Computed values

[r2SCAN+rVV10] orthorhombic Ba2BiInSe5 (space group No. 36), neutral vacancy on the bismuth sublattice (V_Bi), Bi-rich regime: unrelaxed formation energy = 4.59 eV, change of net moment = 1 μB